Calculated properties

| Compound | Space group | Method | Re εr at 633 nm wavelength | Imaginary part of the dielectric constant at a wavelength of 633 nm |
|---|---|---|---|---|
| LaNi2PSb | P4/nmm, tetragonal | DFT (r2SCAN) | 1.6 | 16 |